orthorhombic Tl2TeS3 in Pnma, No. 62 by r2SCAN+rVV10 => highest phonon frequency 349 cm-1, mean phonon frequency 128 cm-1, Debye temperature of the mean phonon frequency 245 K, widest phonon gap 83 cm-1, zero point energy 23.8 meV/atom, isochoric specific heat at 298 K 0.226 J/(g K)
TlCrMo2O8 in Pnma by r2SCAN+U => highest phonon frequency 999 cm-1, highest longitudinal phonon frequency at gamma 998 cm-1, mean phonon frequency 369 cm-1, Debye temperature of the mean phonon frequency 708 K, widest phonon gap 330 cm-1, zero point energy 68.6 meV/atom
trigonal SrZrTeO6 in P312, No. 149 by r2SCAN => highest phonon frequency 719 cm-1, highest longitudinal phonon frequency at gamma 719 cm-1, mean phonon frequency 364 cm-1, Debye temperature of the mean phonon frequency 698 K, widest phonon gap 69 cm-1, zero point energy 67.7 meV/atom
MnTiGeO6 in P42nm by r2SCAN+U => highest phonon frequency 818 cm-1, mean phonon frequency 425 cm-1, Debye temperature of the mean phonon frequency 815 K, widest phonon gap 0 cm-1, zero point energy 79.0 meV/atom, isochoric specific heat at 298 K 0.582 J/(g K)
rhombohedral Sc2GeSe in R-3m, No. 166 by r2SCAN => highest phonon frequency 283 cm-1, mean phonon frequency 177 cm-1, Debye temperature of the mean phonon frequency 339 K, widest phonon gap 0 cm-1, zero point energy 32.9 meV/atom, isochoric specific heat at 298 K 0.387 J/(g K)
orthorhombic SrAlON in Pca21, No. 29 by r2SCAN => highest phonon frequency 853 cm-1, highest longitudinal phonon frequency at gamma 851 cm-1, mean phonon frequency 376 cm-1, Debye temperature of the mean phonon frequency 721 K, widest phonon gap 52 cm-1, zero point energy 69.9 meV/atom
ilmenite-type TiSnO3 by r2SCAN+rVV10 => highest phonon frequency 741 cm-1, highest longitudinal phonon frequency at gamma 741 cm-1, mean phonon frequency 343 cm-1, Debye temperature of the mean phonon frequency 658 K, widest phonon gap 0 cm-1, zero point energy 63.8 meV/atom
AgCd2GaTe4 in I-42m by r2SCAN+rVV10 => highest phonon frequency 210 cm-1, highest longitudinal phonon frequency at gamma 210 cm-1, mean phonon frequency 109 cm-1, Debye temperature of the mean phonon frequency 209 K, widest phonon gap 30 cm-1, zero point energy 20.2 meV/atom
orthorhombic C4H4Li2O6 (lithium tartrate) in C2221, No. 20 by r2SCAN+rVV10 => highest phonon frequency 3262 cm-1, highest longitudinal phonon frequency at gamma 3262 cm-1, mean phonon frequency 909 cm-1, Debye temperature of the mean phonon frequency 1743 K, widest phonon gap 1341 cm-1, zero point energy 169.0 meV/atom
tetragonal yttrium dicarbide in I4/mmm, No. 139 by r2SCAN => highest phonon frequency 1678 cm-1, mean phonon frequency 436 cm-1, Debye temperature of the mean phonon frequency 837 K, widest phonon gap 1104 cm-1, zero point energy 81.1 meV/atom, isochoric specific heat at 298 K 0.493 J/(g K)
monoclinic Cu2WO5 in C2/m, No. 12 by r2SCAN => highest phonon frequency 1002 cm-1, highest longitudinal phonon frequency at gamma 1002 cm-1, mean phonon frequency 351 cm-1, Debye temperature of the mean phonon frequency 674 K, widest phonon gap 208 cm-1, zero point energy 65.4 meV/atom
trigonal CaHfWO6 in P-31c, No. 163 by r2SCAN => highest phonon frequency 798 cm-1, mean phonon frequency 365 cm-1, Debye temperature of the mean phonon frequency 699 K, widest phonon gap 51 cm-1, zero point energy 67.8 meV/atom, isochoric specific heat at 298 K 0.339 J/(g K)
monoclinic TaVO4 in P21/c, No. 14 by r2SCAN+U => highest phonon frequency 877 cm-1, mean phonon frequency 375 cm-1, Debye temperature of the mean phonon frequency 720 K, widest phonon gap 0 cm-1, zero point energy 69.8 meV/atom, isochoric specific heat at 298 K 0.379 J/(g K)
triclinic KHSeO3 (potassium hydrogen selenite) in P-1, No. 2 by r2SCAN => highest phonon frequency 3191 cm-1, highest longitudinal phonon frequency at gamma 3191 cm-1, mean phonon frequency 529 cm-1, Debye temperature of the mean phonon frequency 1015 K, widest phonon gap 1850 cm-1, zero point energy 98.4 meV/atom
hexagonal Hg3AsS4Br in P63mc, No. 186 by r2SCAN => highest phonon frequency 383 cm-1, mean phonon frequency 154 cm-1, Debye temperature of the mean phonon frequency 296 K, widest phonon gap 83 cm-1, zero point energy 28.7 meV/atom, isochoric specific heat at 298 K 0.237 J/(g K)
rhombohedral TiNb3O6 in R-3, No. 148 by r2SCAN+U => highest phonon frequency 753 cm-1, highest longitudinal phonon frequency at gamma 753 cm-1, mean phonon frequency 368 cm-1, Debye temperature of the mean phonon frequency 706 K, widest phonon gap 38 cm-1, zero point energy 68.4 meV/atom